* BaSr3Ti4O12 in I4mm, holes: HSE06 + spin-orbit coupling (S²σ/τ)_max at T = 300 K 19 ×10¹⁰ W/(m K² s), (S²σ/τ)_max at T = 600 K 51 ×10¹⁰ W/(m K² s), (S²σ/τ)_max at T = 900 K 75 ×10¹⁰ W/(m K² s)
* MnPtTeO6 in P-31c, at 300 K: r2SCAN+U a-axis lattice thermal conductivity of a single 100 nm grain 9.5 W/(m K), single-grain lattice thermal conductivity κl (b axis, 100 nm grain) 9.5 W/(m K), lattice thermal conductivity along the c axis within a single 100 nm grain 3.5 W/(m K)